Simulation summary

Task: estimate the r2SCAN result for a vacancy on the C sublattice in 4H-SiC (P63mc) (4H polytype, charge +2, on the C site with 4 Si at 1.89 Å, atom: C with 4 Si at 1.85 to 1.92 Å, 3.1 Å from the defect) (remark: the vacancy's electrons may be shared out unevenly).
Answer: QTAIM atomic charge of C in the ground state -2.70 e and Bader charge difference Δq of C (defective minus pristine crystal) 0.03 e